{"compound": "unsupported (110) nanosheet of 10 cation layers taken from cubic rock-salt ZnO (Fm-3m)", "system": "2×2 cell, with 5 H2O taken up on each face per 51 Å² cell", "method": "r2SCAN+rVV10", "remark": "not checked against measurements", "mean bond length in cation layer 1 (counted from the surface, mean of both faces) [Å]": 2.067, "mean bond length in cation layer 2 (counted from the surface, mean of both faces) [Å]": 2.109, "mean bond length in cation layer 3 (counted from the surface, mean of both faces) [Å]": 2.125, "mean bond length in cation layer 4 (counted from the surface, mean of both faces) [Å]": 2.130, "mean bond length in cation layer 5 (counted from the surface, mean of both faces) [Å]": 2.130}
{"compound": "nonpolar o-phase (Pbcn) Hf0.5Zr0.5O2 (111) film with 5 layers of metal ions and vacuum on both sides", "system": "indexed on a 4.9 × 5.7 × 5.2 Å cell, Hf and Zr in alternate planes, with 2 × (O replaced by 2 F) on each face per 48 Å² cell", "method": "r2SCAN+rVV10", "remark": "not checked against measurements", "mean bond length in cation layer 1 (counted from the face with the higher vacuum level) [Å]": 2.050, "mean bond length in cation layer 2 (counted from the face with the higher vacuum level) [Å]": 2.089, "mean bond length in cation layer 3 (counted from the face with the higher vacuum level) [Å]": 2.088, "mean bond length in cation layer 4 (counted from the face with the higher vacuum level) [Å]": 2.089, "mean bond length in cation layer 5 (counted from the face with the higher vacuum level) [Å]": 2.050}